Simulation summary

Hf2IrAu [P4/mmm]
functional: r²SCAN
density of states at the Fermi level with spin-orbit coupling: 0.69 per eV per atom

Ba2IrPdZn6 [Fm-3m]
functional: r²SCAN
density of states at the Fermi level with spin-orbit coupling: 0.23 per eV per atom

Y2PTe [P6_3/mmc]
functional: r2SCAN+rVV10
density of states at the Fermi level with spin-orbit coupling: 0.42 per eV per atom

HfOsSi [Ima2]
functional: r²SCAN
density of states at the Fermi level with spin-orbit coupling: 0.27 per eV per atom
cohesive energy with SOC: 7.06 eV per atom

LaYW2C3 [Cm]
functional: r²SCAN
density of states at the Fermi level with spin-orbit coupling: 0.25 per eV per atom
cohesive energy with SOC: 6.86 eV per atom

WFe2Ir [I-4m2]
functional: r²SCAN
density of states at the Fermi level with spin-orbit coupling: 0.74 per eV per atom
cohesive energy with SOC: 5.81 eV per atom

K4CePa3O12 [Im-3m]
functional: r²SCAN
density of states at the Fermi level with spin-orbit coupling: 0.21 per eV per atom

La2Pd6SnB [R-3m]
functional: r²SCAN
density of states at the Fermi level with spin-orbit coupling: 0.68 per eV per atom

BaPt4Zn6 [P-6m2]
functional: r²SCAN
density of states at the Fermi level with spin-orbit coupling: 0.36 per eV per atom

Ba3In2Sn7 [R-3m]
functional: r²SCAN
density of states at the Fermi level with spin-orbit coupling: 0.40 per eV per atom

TaSn [P213]
functional: r²SCAN
density of states at the Fermi level with spin-orbit coupling: 0.35 per eV per atom

V2CoPt3 [Cmmm]
functional: r²SCAN
density of states at the Fermi level with spin-orbit coupling: 0.73 per eV per atom
cohesive energy with SOC: 5.36 eV per atom

ScHf2ZrAs4 [P2/m]
functional: r²SCAN
density of states at the Fermi level with spin-orbit coupling: 0.42 per eV per atom

Ti5WGa4 [P4/mmm]
functional: r²SCAN
density of states at the Fermi level with spin-orbit coupling: 0.39 per eV per atom

Ca3Sn2N2 [P2_1/m]
functional: r²SCAN
density of states at the Fermi level with spin-orbit coupling: 0.17 per eV per atom

FeIr2Pd [R3m]
functional: r²SCAN
density of states at the Fermi level with spin-orbit coupling: 0.89 per eV per atom

Ti7Te12 [P-1]
functional: r2SCAN+rVV10
density of states at the Fermi level with spin-orbit coupling: 0.47 per eV per atom

Sr4AuN [I4_1/a]
functional: r²SCAN
density of states at the Fermi level with spin-orbit coupling: 0.40 per eV per atom

Ba2BiTe4 [C2/m]
functional: r2SCAN+rVV10
density of states at the Fermi level with spin-orbit coupling: 0.36 per eV per atom

LaPtCu2 [R3m]
functional: r²SCAN
density of states at the Fermi level with spin-orbit coupling: 0.42 per eV per atom
cohesive energy with SOC: 4.72 eV per atom

La5Sb4S [I4/m]
functional: r2SCAN+rVV10
density of states at the Fermi level with spin-orbit coupling: 0.26 per eV per atom

CaMgAuAl [C2/m]
functional: r²SCAN
density of states at the Fermi level with spin-orbit coupling: 0.39 per eV per atom

Hf2VRu5B2 [P4/mbm]
functional: r²SCAN
density of states at the Fermi level with spin-orbit coupling: 0.32 per eV per atom
cohesive energy with SOC: 6.68 eV per atom

RhIr3 [Pm-3m]
functional: r²SCAN
density of states at the Fermi level with spin-orbit coupling: 0.94 per eV per atom
cohesive energy with SOC: 6.13 eV per atom